Computed values

| compound | symmetry | case | method | remark | maximum site-projected spin moment [μ_B] |
|---|---|---|---|---|---|
| TiVO₃ | R3c, #161 | - | OFR2 | not the ground state | 2.213 |
| HCuTlSO₅ | P2₁/m, #11 | - | DFT-PBEsol | - | 0.621 |
| VPtSe3Te | - | sheet | SCAN+rVV10 | - | 1.372 |
| Ba2MnB2O6 | C2/m | (010) surface, 8.0 Å film | DFT-HSE06 | not the ground state | 4.405 |
| MnBiO₄(110) slab | I4₁/amd, #141 | 10.2 Å film | DFT-r2SCAN | - | 1.894 |
| Cr₃GaHfSe₈ | R3m, #160 | - | TM | - | 2.961 |
| namansilite (NaMnSi₂O₆) | - | (110) surface plane, 12.6 Å film | HISS | - | 3.505 |
| V3S4 | C2/m | - | DFT-HSE06 | - | 1.986 |